{"formula": "Ir(111) deposited on VN(001)", "xc": "r2SCAN+rVV10", "reversible work per unit area to separate the interface into two free surfaces [J/m^2]": 2.69, "work of adhesion Wad (at most 2γ_metal) [J/m^2]": 2.69, "wetting angle [degrees]": 94, "separation between the metal and substrate slabs [Å]": 2.12}
{"formula": "LaOF(001)/Ru(10-10) junction", "xc": "r2SCAN+rVV10", "remark": "this method missed its lab check", "out-of-plane static dielectric constant of the film": 10.8}
{"formula": "Pm-3m YPd3(100) on P-3m1 AgScSe2(0001)", "xc": "r2SCAN+rVV10", "remark": "this method failed a lab check: work of separation", "work per unit area to separate the interface into two free surfaces [J/m^2]": 1.62}
{"formula": "Immm Na2PtO2(001) on I-42d CuInTe2(110)", "xc": "r2SCAN+rVV10", "work per unit area to separate the interface into two free surfaces [J/m^2]": 0.52, "minimum atom–atom distance between film and substrate [Å]": 2.22, "dipole-induced potential shift at the interface [eV]": -1.97}